Calculated properties

TiV2N3 [Immm], (001) surface by r²SCAN -> electron work function 3.1 eV
Fe2AlB2 MAB phase(1 1 1) surface by r²SCAN -> electron work function 4.9 eV
Y2Mn3Ga(0001) surface [No. 166] by r²SCAN -> electron work function 3.0 eV
L21 Co2CrSi(3 3 1) surface by r²SCAN -> electron work function 4.2 eV
NiPt [I41/amd], (112) surface by r²SCAN -> electron work function 5.2 eV
PrTh3(2 2 1) surface [No. 221] by r²SCAN -> electron work function 3.2 eV
La2Th3(0 0 1) surface [No. 139] by r²SCAN+rVV10 -> electron work function 3.0 eV
V2Ru3Sb(0001) surface [No. 164] by PBEsol -> electron work function 4.6 eV
Ta2V4InSn [P4/mmm], (103) surface by r²SCAN -> electron work function 3.9 eV
Mn5PdPt4(4 0 -1) surface [No. 12] by r²SCAN -> electron work function 4.3 eV
Zr4MnSi(3 3 2) surface [No. 124] by r²SCAN -> electron work function 3.8 eV
hexagonal FeGe(10-10) surface by r²SCAN -> electron work function 4.5 eV
WC-type VN(11-22) surface by r²SCAN -> electron work function 3.3 eV [observed: VN (Fm-3m): work function = 2.75 eV (thermionic emission)]
Ti3W5Ir2(1 1 1) surface [No. 123] by r²SCAN -> electron work function 4.5 eV
Nb2MnB4(0 1 5) surface [No. 71] by r²SCAN -> electron work function 4.7 eV
VPd2(0 2 1) surface [No. 15] by r²SCAN -> electron work function 4.5 eV